First-principles data

- fluorine-terminated silicon (100) in the 2×1 reconstruction (one F at each end of every dimer), one impact of a neutral 50 eV Ar atom, impinging along the normal, aimed 0.1 Å from the highest Si, with the line 0.59 Å from an F atom 1.5 Å over the top and 0.10 Å from an Si atom in the top level, surface at 0 K, depths below the host's highest atom (above it negative): r²SCAN molecular dynamics (remark: one trajectory, not a mean) depth of the incident particle at 25.8 fs -1.61 Å, depth of the incident particle at 34.4 fs -1.09 Å, depth of the incident particle at 73.3 fs -0.36 Å, depth of the incident particle at 114.2 fs -0.52 Å, depth of the incident particle at 149.9 fs -1.10 Å, depth of the incident particle at 203.9 fs -2.20 Å
- hydroxylated monoclinic HfO₂(1̄11), 2.3 terminal and 2.3 bridging OH groups per square nanometre, after 4.6 OH-to-fluorine exchanges per square nanometre, one impact of a neutral 25 eV Ar atom, along the normal, straight-in line passing 1.81 Å from O (z = −0.2 Å) and 0.91 Å from O (z = −1.0 Å), z from the top, slab at 0 K, depth convention positive below the host's highest atom: r²SCAN molecular dynamics (remark: one trajectory, not a mean) depth of the incident particle at 45.9 fs 0.02 Å, depth of the incident particle at 87.1 fs -0.86 Å, depth of the incident particle at 120 fs -2.16 Å, depth of the incident particle at 135 fs -2.78 Å, depth of the incident particle at 165 fs -4.02 Å